First-principles data

- wurtzite Al₀.₇₅Sc₀.₂₅N co-doped with Be on 8.33% of cation sites and O on 8.33% of anion sites, fully relaxed, single Al₃₂Sc₁₂Be₄N₄₄O₄ SQS, single domain: DFT (r2SCAN) (remark: the same calculation in r2SCAN+rVV10 missed its lab check) piezo coefficient d33 14.8 pm/V, piezo coefficient d31 -5.3 pm/V, piezo coefficient d15 -2.1 pm/V, clamped-film piezoelectric coefficient d33,f along c 9.60 pm/V
- wurtzite GaN with Sb on 25% of the cation sites, stress-free, one quasi-random Ga36Sb12N48 cell, single domain: DFT-PBEsol (remark: the same calculation in r2SCAN+rVV10 missed its lab check; the gap is narrow, which makes responses unsure; functionals disagree widely) piezo coefficient d33 -3.3 pm/V, clamped-film piezoelectric coefficient d33,f along c -1.75 pm/V
- wurtzite-structure GaN with 6.25% of its cation sites occupied by B, fully relaxed, single Ga₄₅B₃N₄₈ SQS, single domain: DFT (LDA) (remark: the same calculation in r2SCAN+rVV10 missed its lab check) piezo coefficient d33 2.4 pm/V, piezo coefficient d31 -1.3 pm/V, piezo coefficient d15 -2.9 pm/V, clamped-film piezoelectric coefficient d33,f along c 1.75 pm/V
- w-Al₀.₆₇Sc₀.₃₃N with Mg at 6.25% of the metal sites and charge-balancing vacancies at 2.08% of the N sites, fully relaxed, single Al₂₉Sc₁₆Mg₃N₄₇ SQS, single domain: DFT (r2SCAN) (remark: the same calculation in r2SCAN+rVV10 missed its lab check) piezo coefficient d33 25.6 pm/V, piezo coefficient d31 -8.9 pm/V, piezo coefficient d15 -2.6 pm/V, clamped-film piezoelectric coefficient d33,f along c 13.86 pm/V
- polar orthorhombic (space group No. 29) Hf₀.₅Zr₀.₅O₂ co-substituted with La (6.25% of cation sites) and Al (6.25% of cation sites) plus compensating O-site vacancies (3.12% of O sites), unstressed, one Hf₁₄Zr₁₄La₂Al₂O₆₂ special quasi-random structure, single-domain, long axis labelled 1, positive 3 along the polarization relative to the fluorite parent phase: r2SCAN+rVV10 (remark: not checked against measurements; the polar phase is strongly distorted) piezo coefficient d33 -2.7 pm/V, piezo coefficient d31 3.9 pm/V, piezo coefficient d32 -6.5 pm/V, piezo coefficient d15 -0.9 pm/V, piezo coefficient d24 17.4 pm/V, clamped-film piezoelectric coefficient d33,f along c -3.98 pm/V
- wurtzite ZnO with 16.7% Li and 16.7% Sc on the cation sublattice, fully relaxed, single Zn₃₂Li₈Sc₈O₄₈ SQS, single domain: hybrid DFT (HSE06) (remark: the same calculation in r2SCAN+rVV10 missed its lab check) piezo coefficient d33 47.2 pm/V, piezo coefficient d31 -16.6 pm/V, piezo coefficient d15 -7.3 pm/V, clamped-film piezoelectric coefficient d33,f along c 21.19 pm/V
- wurtzite AlN with 4.17% Zn and 4.17% Ge on the cation sublattice, fully relaxed, single Al₄₄Zn₂Ge₂N₄₈ SQS, single domain: hybrid DFT (HSE06) (remark: the same calculation in r2SCAN+rVV10 missed its lab check) piezo coefficient d33 5.0 pm/V, piezo coefficient d31 -2.1 pm/V, piezo coefficient d15 -2.7 pm/V, clamped-film piezoelectric coefficient d33,f along c 3.82 pm/V
- polar o-phase of ZrO₂ (space group Pca2_1) doped with V at 12.5% of cation sites and charge-balanced by vacancies on 3.12% of cation sites, unstressed, one Zr₂₇V₄O₆₄ special quasi-random structure, single-domain, long axis labelled 1, positive 3 along the polarization relative to the fluorite parent phase: DFT (r2SCAN) (remark: not checked against measurements; uncertain, as one strain is very soft) piezo coefficient d33 -2.0 pm/V, piezo coefficient d31 -6.0 pm/V, piezo coefficient d32 -3.0 pm/V, piezo coefficient d15 -7.0 pm/V, piezo coefficient d24 12.7 pm/V
- wurtzite-structure GaN with 25% of its cation sites occupied by Dy, fully relaxed, single Ga₃₆Dy₁₂N₄₈ SQS, single domain: DFT (LDA) (remark: the same calculation in r2SCAN+rVV10 missed its lab check) piezo coefficient d33 11.1 pm/V, piezo coefficient d31 -5.0 pm/V, piezo coefficient d15 -5.0 pm/V, clamped-film piezoelectric coefficient d33,f along c 6.34 pm/V
- wurtzite-structure GaN with 8.33% of its cation sites occupied by Sc, fully relaxed, single Ga₄₄Sc₄N₄₈ SQS, single domain: DFT-PBEsol (remark: the same calculation in r2SCAN+rVV10 missed its lab check) piezo coefficient d33 4.0 pm/V, piezo coefficient d31 -1.9 pm/V, piezo coefficient d15 -3.4 pm/V, clamped-film piezoelectric coefficient d33,f along c 2.83 pm/V
- wz-Ga₀.₇₅Sc₀.₂₅N containing compensating V_cation (4.17% of cation sites) and V_N (4.17% of N sites), fully relaxed, single Ga₃₄Sc₁₂N₄₆ SQS, single domain: hybrid DFT (HSE06) (remark: the same calculation in r2SCAN+rVV10 missed its lab check) piezo coefficient d33 5.7 pm/V, piezo coefficient d31 -3.7 pm/V, piezo coefficient d15 -7.0 pm/V, clamped-film piezoelectric coefficient d33,f along c 3.20 pm/V
- w-ZnO with Li at 8.33% of the metal sites and charge-balancing vacancies at 4.17% of the O sites, fully relaxed, single Zn₄₄Li₄O₄₆ SQS, single domain: r2SCAN+rVV10 (remark: this method missed its lab check) piezo coefficient d33 14.1 pm/V, piezo coefficient d31 -6.8 pm/V, piezo coefficient d15 -15.2 pm/V, clamped-film piezoelectric coefficient d33,f along c 7.06 pm/V
- polar orthorhombic (space group No. 29) Hf₀.₅Zr₀.₅O₂ co-substituted with La (6.25% of cation sites) and Ce (3.12% of cation sites) plus compensating O-site vacancies (1.56% of O sites), unstressed, one Zr₁₅Hf₁₄La₂CeO₆₃ special quasi-random structure, single-domain, long axis labelled 1, positive 3 along the polarization relative to the fluorite parent phase: r2SCAN+rVV10 (remark: not checked against measurements) piezo coefficient d33 -2.9 pm/V, piezo coefficient d31 -1.6 pm/V, piezo coefficient d32 -2.6 pm/V, piezo coefficient d15 -2.6 pm/V, piezo coefficient d24 8.0 pm/V, clamped-film piezoelectric coefficient d33,f along c -4.27 pm/V
- w-Al₀.₆₇Sc₀.₃₃N with 4.17% of the anion sites occupied by C and 4.17% by O, fully relaxed, single Al₃₂Sc₁₆C₂N₄₄O₂ SQS, single domain: hybrid DFT (HSE06) (remark: the same calculation in r2SCAN+rVV10 missed its lab check) piezo coefficient d33 22.4 pm/V, piezo coefficient d31 -7.8 pm/V, piezo coefficient d15 -2.2 pm/V, clamped-film piezoelectric coefficient d33,f along c 12.63 pm/V
- columnar-ordered Sc-substituted wurtzite GaN (Sc on 33.3% of cation sites, filled columns parallel to the c axis), no applied stress or strain, Ga₃₂Sc₁₆N₄₈ cell, mono-domain: r2SCAN+rVV10 (remark: this method missed its lab check) piezo coefficient d33 10.4 pm/V, piezo coefficient d31 -4.2 pm/V, piezo coefficient d15 -3.6 pm/V, clamped-film piezoelectric coefficient d33,f along c 6.30 pm/V
- wurtzite ZnO with 4.17% Li and 4.17% Ga on the cation sublattice, fully relaxed, single Zn₄₄Li₂Ga₂O₄₈ SQS, single domain: DFT (r2SCAN) (remark: the same calculation in r2SCAN+rVV10 missed its lab check) piezo coefficient d33 11.6 pm/V, piezo coefficient d31 -5.7 pm/V, piezo coefficient d15 -12.6 pm/V, clamped-film piezoelectric coefficient d33,f along c 5.92 pm/V
- Sr-doped polar orthorhombic HfO₂ (Pca2₁) with Sr on 9.38% of cation sites and charge-compensating vacancies on 4.69% of O sites, unstressed, one Hf₂₉Sr₃O₆₁ special quasi-random structure, single-domain, long axis labelled 1, positive 3 along the polarization relative to the fluorite parent phase: r2SCAN+rVV10 (remark: not checked against measurements; the polar phase is strongly distorted; uncertain, as one strain is very soft; functionals disagree widely) piezo coefficient d33 -2.0 pm/V
- wurtzite GaN with Li on 4.17% of the cation sites and Zr on 8.33% of the cation sites, stress-free, one quasi-random Ga42Zr4Li2N48 cell, single domain: DFT (LDA) (remark: the same calculation in r2SCAN+rVV10 missed its lab check) piezo coefficient d33 5.0 pm/V, piezo coefficient d31 -2.3 pm/V, piezo coefficient d15 -3.9 pm/V, clamped-film piezoelectric coefficient d33,f along c 3.45 pm/V
- polar orthorhombic (Pca21) Hf0.5Zr0.5O2 with Eu on 18.8% of the cation sites and compensating vacancies on 4.69% of the O sites, stress-free, one quasi-random Hf13Zr13Eu6O61 cell, single domain, axis 1 the long one and 3 along the polarization as counted from fluorite: r2SCAN+rVV10 (remark: not checked against measurements; the polar phase is strongly distorted; a more distorted form of the stress-free polar phase is lower) piezo coefficient d33 -1.8 pm/V, piezo coefficient d31 4.2 pm/V, piezo coefficient d32 -2.0 pm/V, piezo coefficient d15 1.7 pm/V, piezo coefficient d24 11.7 pm/V, clamped-film piezoelectric coefficient d33,f along c -1.34 pm/V
- wurtzite Zn0.67Mg0.33O with Se on 8.33% of the anion sites, stress-free, one quasi-random Zn32Mg16O44Se4 cell, single domain: r2SCAN+rVV10 (remark: this method missed its lab check) piezo coefficient d33 13.9 pm/V, piezo coefficient d31 -6.5 pm/V, piezo coefficient d15 -11.4 pm/V, clamped-film piezoelectric coefficient d33,f along c 7.25 pm/V
- Zn-doped polar orthorhombic ZrO₂ (Pca2₁) with Zn on 6.25% of cation sites and charge-compensating vacancies on 3.12% of O sites, unstressed, one Zr₃₀Zn₂O₆₂ special quasi-random structure, single-domain, long axis labelled 1, positive 3 along the polarization relative to the fluorite parent phase: DFT (r2SCAN) (remark: not checked against measurements) piezo coefficient d33 -0.7 pm/V, piezo coefficient d31 -2.8 pm/V, piezo coefficient d32 -3.2 pm/V, piezo coefficient d15 -1.2 pm/V, piezo coefficient d24 12.3 pm/V, clamped-film piezoelectric coefficient d33,f along c -2.47 pm/V
- polar o-phase of Hf₀.₅Zr₀.₅O₂ (Pca2_1) with Si substituting 6.25% of the cations and 1.56% of the O sites left vacant without charge compensation, unstressed, one Hf₁₅Zr₁₅Si₂O₆₃ special quasi-random structure, single-domain, long axis labelled 1, positive 3 along the polarization relative to the fluorite parent phase: DFT (r2SCAN) (remark: not checked against measurements; the polar phase is strongly distorted; uncertain, as one strain is very soft) piezo coefficient d33 -4.6 pm/V, piezo coefficient d31 -9.6 pm/V, piezo coefficient d32 -1.2 pm/V, piezo coefficient d15 -22.7 pm/V, piezo coefficient d24 7.9 pm/V
- wurtzite AlN with Zn on 4.17% of the cation sites and Zr on 4.17% of the cation sites, stress-free, one quasi-random Al44Zn2Zr2N48 cell, single domain: DFT (r2SCAN) (remark: the same calculation in r2SCAN+rVV10 missed its lab check) piezo coefficient d33 6.1 pm/V, piezo coefficient d31 -2.5 pm/V, piezo coefficient d15 -2.7 pm/V, clamped-film piezoelectric coefficient d33,f along c 4.56 pm/V
- wurtzite AlN with 6.25% Mg and 2.08% W on the cation sublattice, fully relaxed, single Al₄₄Mg₃WN₄₈ SQS, single domain: DFT (LDA) (remark: the same calculation in r2SCAN+rVV10 missed its lab check) piezo coefficient d33 7.9 pm/V, piezo coefficient d31 -3.1 pm/V, piezo coefficient d15 -3.1 pm/V, clamped-film piezoelectric coefficient d33,f along c 5.76 pm/V
- O-deficient orthorhombic Pca2_1 HfO₂ with uncompensated vacancies on 4.69% of the O sites, zero stress, Hf₃₂O₆₁ supercell, single domain, axis 1 ∥ long axis, axis 3 ∥ P (fluorite reference): DFT (LDA) (remark: not checked against measurements) piezo coefficient d33 -4.9 pm/V, piezo coefficient d31 -0.5 pm/V, piezo coefficient d32 -1.7 pm/V, piezo coefficient d15 -0.9 pm/V, piezo coefficient d24 7.8 pm/V, clamped-film piezoelectric coefficient d33,f along c -5.72 pm/V
- wurtzite AlN with 8.33% Li and 16.7% Hf on the cation sublattice, fully relaxed, single Al₃₆Hf₈Li₄N₄₈ SQS, single domain: DFT (r2SCAN) (remark: the same calculation in r2SCAN+rVV10 missed its lab check) piezo coefficient d33 15.0 pm/V, piezo coefficient d31 -5.4 pm/V, piezo coefficient d15 -3.6 pm/V, clamped-film piezoelectric coefficient d33,f along c 9.69 pm/V
- wurtzite-structure Al₀.₇₅Sc₀.₂₅N with 4.17% of its cation sites occupied by Y, fully relaxed, single Al₃₄Sc₁₂Y₂N₄₈ SQS, single domain: DFT-PBEsol (remark: the same calculation in r2SCAN+rVV10 missed its lab check) piezo coefficient d33 19.8 pm/V, piezo coefficient d31 -7.4 pm/V, piezo coefficient d15 -3.2 pm/V, clamped-film piezoelectric coefficient d33,f along c 11.03 pm/V
- wurtzite-structure GaN with 8.33% of its cation sites occupied by Dy, fully relaxed, single Ga₄₄Dy₄N₄₈ SQS, single domain: r2SCAN+rVV10 (remark: this method missed its lab check) piezo coefficient d33 4.6 pm/V, piezo coefficient d31 -2.2 pm/V, piezo coefficient d15 -3.6 pm/V, clamped-film piezoelectric coefficient d33,f along c 3.18 pm/V
- O-deficient orthorhombic Pca2_1 HfO₂ with uncompensated vacancies on 3.12% of the O sites, zero stress, Hf₃₂O₆₂ supercell, single domain, axis 1 ∥ long axis, axis 3 ∥ P (fluorite reference): DFT (LDA) (remark: not checked against measurements) piezo coefficient d33 -3.9 pm/V, piezo coefficient d31 -0.8 pm/V, piezo coefficient d32 -1.7 pm/V, piezo coefficient d15 -1.2 pm/V, piezo coefficient d24 7.6 pm/V, clamped-film piezoelectric coefficient d33,f along c -4.82 pm/V
- wurtzite Al₀.₆₇Sc₀.₃₃N with 2.08% of the anions replaced by P, fully relaxed, single Al₃₂Sc₁₆PN₄₇ SQS, single domain: DFT-PBEsol (remark: the same calculation in r2SCAN+rVV10 missed its lab check) piezo coefficient d33 25.8 pm/V, piezo coefficient d31 -9.2 pm/V, piezo coefficient d15 -2.6 pm/V, clamped-film piezoelectric coefficient d33,f along c 13.66 pm/V
- polar orthorhombic (Pca21) HfO2 with Nb on 12.5% of the cation sites and N on 6.25% of the anion sites, stress-free, one quasi-random Hf28Nb4O60N4 cell, single domain, axis 1 the long one and 3 along the polarization as counted from fluorite: r2SCAN+rVV10 (remark: not checked against measurements) piezo coefficient d33 -1.3 pm/V, piezo coefficient d31 -3.5 pm/V, piezo coefficient d32 -2.0 pm/V, piezo coefficient d15 -3.8 pm/V, piezo coefficient d24 7.1 pm/V, clamped-film piezoelectric coefficient d33,f along c -2.91 pm/V
- Al,F-codoped polar orthorhombic ZrO₂ (Pca2₁) with Al on 3.12% of cation sites and F on 1.56% of anion sites, unstressed, one Zr₃₁AlO₆₃F special quasi-random structure, single-domain, long axis labelled 1, positive 3 along the polarization relative to the fluorite parent phase: DFT (LDA) (remark: not checked against measurements) piezo coefficient d33 -3.2 pm/V, piezo coefficient d31 -1.4 pm/V, piezo coefficient d32 -2.9 pm/V, piezo coefficient d15 -2.6 pm/V, piezo coefficient d24 9.1 pm/V, clamped-film piezoelectric coefficient d33,f along c -4.74 pm/V